Simulation summary

With DFT (PBE), we obtain for NaLiI6O16 in P-4, no. 81 (remark: doubtful) a hole mass (harmonic mean over directions) of 3.511 m_e.